First-principles data

Within PET-OMat-S (machine-learned potential), ZrFeCoGa in F-43m is found to have a minimum optical phonon frequency ω$_{min}$ at the Γ point (imaginary modes negative) of 195.1 cm^-1. Within r2SCAN-L, Ti$_2$CdSrN$_4$ in P4mm is found to have a directional harmonic mean hole mass ⟨1/m$_h$*⟩⁻¹ of 0.508 m0. TiRu$_4$Nb$_3$ in I4/mmm was studied in PET-OMat-S (machine-learned potential), where its volume per atom equals 15.8 Å3/atom. Within HSE06, Ni$_3$CoPd$_2$Ir$_2$Si$_4$ in Fmm2 is found to have a theoretical band gap of 0.00 eV. Within r2SCAN, hexagonal NiSrO$_3$ in P6$_3$/mmc (under uniaxial strain of +3% in the [1$\bar{1}$00] direction, other dimensions fixed) (remark: doubtful) is found to have a directional harmonic mean hole mass ⟨1/m$_h$*⟩⁻¹ of 3.893 m0. Within HLE17, V$_2$FeSi$_2$ in P4/mbm is found to have a theoretical band gap of 0.00 eV. ZnCdH4F8 in F222 was studied in HSE06, where its volume per atom equals 9.6 Å3/atom. La$_2$SbS in Imma was studied in MACE-MPA-0 (machine-learned potential), where its volume per atom equals 30.3 Å3/atom.